Calculated properties

| compound | space group | case | functional | remark | result | lab value |
|---|---|---|---|---|---|---|
| Ti₃AlC (titanium aluminum carbide) | Cmcm, no. 63 | neutral vacant Ti site (15-fold site), simulation box of 30 atoms | GGA-PBEsol | - | density of states N(E) averaged over approximately EF ± 0.4 eV 0.766 states/eV per atom | - |
| ScGe₃ (scandium germanide) | P6₃/mmc, no. 194 | - | WC | - | computed bandgap 0.00 eV | - |
| Sc₅AlN₆ (scandium aluminum nitride) | Cmmm, no. 65 | neutral vacant Sc site (site 2 of 3), simulation box of 24 atoms | r2SCAN50 | - | computed electronic gap between occupied and empty levels 0.000 eV; total spin moment ms of the cell 1 Bohr magnetons; largest on-site spin moment 0.556 Bohr magnetons | - |
| LaCoC | P21/c | (010) surface, 6.2 Å film | HSE12s+SOC | - | computed bandgap 0.16 eV | - |
| L12 MnPd₃ | - | neutral vacant Mn site, 32-atom supercell, Mn-rich conditions | GGA-PBEsol | - | formation energy E_f 2.21 eV | - |
| Cr₂Pt₆B (chromium platinum boride) | Fm3̄m, no. 225 | (111)-oriented surface, 18.4-Å-thick slab | r²SCAN | - | density of states N(E) averaged over approximately EF ± 0.2 eV 0.878 states/eV per atom; near-EF spin polarization 49.65 %; largest on-site spin moment 3.752 Bohr magnetons | - |
| MgPb₄Se₅ (magnesium lead selenide) | C2/m, no. 12 | (100)-oriented surface, 6.1-Å-thick slab | HSE | - | mean distance to the closest neighbouring atom 2.706 Å; slab thickness between the outermost nuclei 4.477 Å; shortest nearest-neighbor distance 2.528 Å | - |
| YPdZn₄ intermetallic | F4̄3m, no. 216 | Zr at the Y position, site fraction 1/4 | r²SCAN | - | lattice parameter a 7.258 Å; ⟨d⟩ from the doped site to its 16 NNs 3.017 Å; atomic volume change ΔΩ/Ω0 -1.384 % | - |
| Hf₂Si (hafnium silicide) | I4/mcm, no. 140 | Sn at the Si position, site fraction 1/8 | HSE | - | density of states N(E) averaged over approximately EF ± 0.4 eV 0.302 states/eV per atom | - |
| CrCo3 | I4/mmm | - | MEAM (force field) | - | shear modulus (VRH average) 63.60 GPa; Hill-averaged Young's modulus 172.0 GPa; C11 263.5 GPa; C12 156.1 GPa; C13 162.1 GPa; C33 257.3 GPa | - |
| chalcopyrite CuAlS2 | I-42d | Se substituting for Al, 1 in 8 | r²SCAN | - | computed max. energy gap near EF 0.689 eV; computed electronic gap between occupied and empty levels 0.106 eV | undoped CuAlS2 (chalcopyrite, I-42d): band gap = 3.5 eV (298 K) |
| SrMgPd₅P₂ (strontium magnesium palladium phosphide) | P4/mmm, no. 123 | neutral Mg antisite on the P site, simulation box of 36 atoms | GGA-PBEsol | - | density of states N(E) averaged over approximately EF ± 0.4 eV 0.357 states/eV per atom | - |
| NbPd₂Al₃ intermetallic | P4/mmm, no. 123 | (101)-oriented surface, 14.1-Å-thick slab | r2SCAN+SOC | - | electron work function 4.45 eV | - |
| ScTiN (scandium titanium nitride) | Pnma, no. 62 | neutral Sc antisite on the Ti site, simulation box of 24 atoms | r²SCAN | - | avg. 1NN radial relaxation around the defect (+ outward, − inward) 0.042 Å; maximum host-atom displacement Δr_max 0.059 Å | - |
| Ag2CO3 | P21/m | Ir substituting for Ag, 1 in 12 | HSE | doubtful: it includes the strain energy of another functional's geometry | ΔE_sub 2.46 eV | - |
| Zr₂PtNiGe₄ (zirconium platinum nickel germanide) | Pm, no. 6 | - | OFR2 | - | density of states N(E) averaged over approximately EF ± 0.4 eV 0.450 states/eV per atom | - |
| NbCoTe2 | Cmce | sheet, 1 layer | PBEsol+DMFT | - | computed bandgap 0.00 eV | - |
| GdCoB₂ (gadolinium cobalt boride) | Cc, no. 9 | - | r²SCAN | - | magnetization M 1.75 μB/atom | - |
| IrAlO₄ (iridium aluminum oxide) | Cmmm, no. 65 | (100)-oriented surface, 12.4-Å-thick slab | r²SCAN | - | mean distance to the closest neighbouring atom 1.862 Å; slab thickness between the outermost nuclei 11.86 Å; shortest nearest-neighbor distance 1.749 Å | - |
| SrAuIn intermetallic | Pnma, no. 62 | (010)-oriented surface, 7.1-Å-thick slab | r²SCAN | - | density of states N(E) averaged over approximately EF ± 0.2 eV 0.782 states/eV per atom | - |
| A15 Mo₃Al | Pm3̄n, no. 223 | Sn at the Mo position, site fraction 1/24 | HSE | - | ΔE_sub 2.43 eV | - |
| CaV₂Ga₄ intermetallic | I4/mmm, no. 139 | (101)-oriented surface, 8.1-Å-thick slab | HSE | doubtful: it includes the strain energy of another functional's geometry | surface energy σ 1.48 J/m² | - |
| NiPbF₆ (nickel lead fluoride) | R3̄, no. 148 | - | HISS | - | largest on-site spin moment 1.811 Bohr magnetons | - |
| RbK2NbO4 | I-42m | - | HISS | - | computed minimum vertical band gap 5.941 eV | - |
| Zr5TiN6 | C2/m | neutral Ti-on-Zr antisite (site 3 of 3), 36-atom cell | GGA-PBEsol | - | density of states N(E) averaged over approximately EF ± 0.4 eV 0.385 states/eV per atom | - |
| cubic perovskite BaNbO₃ | Pm3̄m, no. 221 | Mo at the Nb position, site fraction 1/8 | r²SCAN | - | density of states N(E) averaged over approximately EF ± 0.4 eV 0.223 states/eV per atom | - |
| Cr2B | Fddd | (010) surface, 7.3 Å film | r²SCAN | - | density of states N(E) averaged over approximately EF ± 0.2 eV 1.021 states/eV per atom | - |
| rutile SnO₂ | P4₂/mnm, no. 136 | As at the O position, site fraction 1/16 | PBEsol+SOC | doubtful: the k-mesh, or the interpolation on it, may be too coarse | total spin moment ms of the cell 0.924 Bohr magnetons | - |
| NbZn7Se8 | Cm | close pair | BEEF-vdW | doubtful: the moment doesn't fit the electron count, so bands are partly filled on this k-mesh | computed max. energy gap near EF 1.341 eV; computed electronic gap between occupied and empty levels 0.000 eV | - |
| Hf1 O6 Si1 Sn2 | R3, no. 146 | - | HSE | - | computed minimum vertical band gap 4.183 eV | - |
| Al1 Ba1 F1 Si1 | P4/nmm, no. 129 | neutral vacant Si site, vs. pure elements, 32 atoms/cell | vdW-DF2 | doubtful | formation energy E_f 1.17 eV | - |
| Y₂Sc₄InN₇ (yttrium scandium indium nitride) | C2/m, no. 12 | neutral vacant N site (next to 5 Sc and 1 Y), vs. pure elements, 42 atoms/cell | LDA | doubtful: it includes the strain energy of another functional's geometry | formation energy E_f 3.97 eV | - |